Computed values

Task: estimate the r2SCAN+rVV10 result for a t-Hf0.5Zr0.5O2 (100) slab in vacuum (P42/nmc, 12 cation layers) (bare slab with cations ordered in alternating Hf and Zr planes, Miller indices for a 3.6 × 3.6 × 5.2 Å cell) (remark: not checked against measurements; it may have no barrier to the lower form; only metastable).
Answer: distance between cation planes 7 and 8, counting from the side with the higher vacuum potential 1.618 Å, distance between cation planes 8 and 9, counting from the side with the higher vacuum potential 2.084 Å, distance between cation planes 9 and 10, counting from the side with the higher vacuum potential 1.442 Å, distance between cation planes 10 and 11, counting from the side with the higher vacuum potential 2.396 Å and distance between cation planes 11 and 12, counting from the side with the higher vacuum potential 1.195 Å

Q: What does r2SCAN+rVV10 give for a free-standing ZrO2 slab (parent phase: polar orthorhombic Pca21, orientation: (101), cation layers: 12) (polar axis [001], no adsorbates, faces labeled by the initial (as-cut) polarization direction) (remark: not checked against measurements; the film left that phase as it relaxed, and what it became depends on the search)?
A: The distance between cation planes 7 and 8, counting from the positively polarised side is 1.808 Å, the distance between cation planes 8 and 9, counting from the positively polarised side is 1.834 Å, the distance between cation planes 9 and 10, counting from the positively polarised side is 1.762 Å, the distance between cation planes 10 and 11, counting from the positively polarised side is 2.047 Å and the distance between cation planes 11 and 12, counting from the positively polarised side is 1.502 Å.

Task: estimate the r2SCAN+rVV10 result for a free-standing HfO2 slab (parent phase: polar orthorhombic Pca21, orientation: (011), cation layers: 12) (polar c axis, 37 Å² surface cell with 3 H2O adsorbed per face and 1 H⁺ moved from the P+ face to the P− face) (remark: not checked against measurements).
Answer: distance between cation planes 7 and 8, counting from the positively polarised side 1.774 Å, distance between cation planes 8 and 9, counting from the positively polarised side 1.780 Å, distance between cation planes 9 and 10, counting from the positively polarised side 1.773 Å, distance between cation planes 10 and 11, counting from the positively polarised side 1.800 Å and distance between cation planes 11 and 12, counting from the positively polarised side 1.702 Å